the aqueous half-reaction [VF5(H2O)] + e⁻ ⇌ [VF5(H2O)]⁻ was studied in ωB97M-V/C-PCM//B3LYP-D4 with no outer waters and a literature proton hydration energy (remark: the same calculation in ωB97M-V/SMD missed its lab check), where its standard half-cell reduction potential versus SHE equals 2.64 V.
the aqueous half-reaction [CuF3(H2O)3] + e⁻ ⇌ [CuF3(H2O)3]⁻ was studied in PBE0-D3(BJ)/SMD//B3LYP-D4 with 12 explicit outer waters (remark: the method's mean absolute error on like measurements is 0.19 V), where its standard half-cell reduction potential versus SHE equals 2.75 V.
Within ωB97M-V/SMD//B3LYP-D4 with 12 explicit outer waters, the aqueous half-reaction [WOF(OH)3]⁻ + H2O + e⁻ ⇌ [WF(OH)5]²⁻ (remark: the method's mean absolute error on like measurements is 0.19 V) is found to have a standard half-cell reduction potential versus SHE of -1.28 V.
the single-electron reduction of the [TiOCl3(H2O)2]⁻ anion to the [TiCl3(OH)2(H2O)]²⁻ dianion in aqueous solution was studied in PBE0-D3(BJ)/SMD//B3LYP-D4 with 12 explicit outer waters (remark: the method's mean absolute error on like measurements is 0.19 V), where its standard half-cell reduction potential versus SHE equals -0.27 V.
Within ωB97M-V/SMD//B3LYP-D4 with 12 explicit outer waters, the aqueous half-reaction [TiOF(OH)3]²⁻ + H⁺ + e⁻ ⇌ [TiF(OH)4]²⁻ (remark: the method's mean absolute error on like measurements is 0.19 V) is found to have a standard half-cell reduction potential versus SHE of -0.50 V.
Within PBE0-D3(BJ)/SMD//B3LYP-D4 with 12 explicit outer waters, the aqueous half-reaction [WO2F(OH)(H2O)2] + H⁺ + e⁻ ⇌ [WOF(OH)2(H2O)2] (remark: the method's mean absolute error on like measurements is 0.19 V) is found to have a standard half-cell reduction potential versus SHE of -0.35 V.
the aqueous reduction [PtCl2(OH)2(H2O)2] + 2 e⁻ → [PtCl2(OH)2]²⁻ + 2 H2O was studied in r2SCAN-D4/SMD//B3LYP-D4 with no outer waters and a literature proton hydration energy (remark: the same calculation in ωB97M-V/SMD missed its lab check; the method's mean absolute error on like measurements is 0.26 V), where its standard half-cell reduction potential versus SHE equals 0.47 V.
aqueous [VOCl2(H2O)3] + e⁻ = [VCl2(OH)2(H2O)2]⁻ was studied in PBE0-D3(BJ)/SMD//B3LYP-D4 with 12 explicit outer waters (remark: the method's mean absolute error on like measurements is 0.19 V), where its standard half-cell reduction potential versus SHE equals 0.29 V.
[Cu(C4H4O4)(H2O)5](aq) + e⁻ ⇌ [Cu(C4H4O4)(H2O)2]⁻(aq) + 3 H2O (ligand, in any protonation state: succinate) was studied in r2SCAN-D4/SMD//B3LYP-D4 with 12 explicit outer waters (remark: the method's mean absolute error on like measurements is 0.30 V), where its standard half-cell reduction potential versus SHE equals -0.09 V.
the half-cell reaction [GeCl3(OH)2]⁻ + 2 H⁺ + 2 e⁻ ⇌ [GeCl3]⁻ + 2 H2O (aqueous) was studied in ωB97M-V/SMD//B3LYP-D4 with 12 explicit outer waters plus a DLPNO-CCSD(T) correction found without them (remark: the method's mean absolute error on like measurements is 0.08 V), where its standard half-cell reduction potential versus SHE equals 0.09 V.